Computed values

Li2Si2O5 (space group Ccc2) by r2SCAN -> high-frequency dielectric constant ε∞ (r2SCAN) 2.41
TlBiO2 (space group P2/c) by r2SCAN -> high-frequency dielectric constant ε∞ (r2SCAN) 6.03
AlKSe2 (space group #122) by r2SCAN -> high-frequency dielectric constant ε∞ (r2SCAN) 4.25
BaTa2O11As2 (space group #155) by r2SCAN -> high-frequency dielectric constant ε∞ (r2SCAN) 3.81
CaYCuBr6 (space group C2) by r2SCAN -> high-frequency dielectric constant ε∞ (r2SCAN) 3.44
BeZnK4O4 (space group #23) by r2SCAN -> high-frequency dielectric constant ε∞ (r2SCAN) 2.95
LiTlSO4 (space group P63) by r2SCAN -> high-frequency dielectric constant ε∞ (r2SCAN) 2.87
W2BaS7 (space group #5) by r2SCAN -> high-frequency dielectric constant ε∞ (r2SCAN) 4.41
Cs2Mg2S3O12 (space group #173) by r2SCAN -> high-frequency dielectric constant ε∞ (r2SCAN) 2.48
potassium tetrahydridozincate (K2ZnH4) (space group #11) by r2SCAN -> high-frequency dielectric constant ε∞ (r2SCAN) 2.76
KVO3·H2O (space group Pnma) by r2SCAN -> high-frequency dielectric constant ε∞ (r2SCAN) 2.95
alpha-aluminium oxide hydroxide by r2SCAN -> high-frequency dielectric constant ε∞ (r2SCAN) 2.92